Computed values

Pd3Pt9Al4 [Amm2] | WC (remark: doubtful: it includes the strain energy of another functional's geometry) | formation energy referenced to the P4/mbm phases of Pt₃Al and Pd₃Al -6.710 meV/atom